First-principles data

Compound; Symmetry; System; Functional; Computed smallest direct gap [eV]
tetragonal potassium aluminum telluride KAlTe2; I4/mcm; (001)-plane biaxial strain: +2%; PBE+D3(BJ); 1.776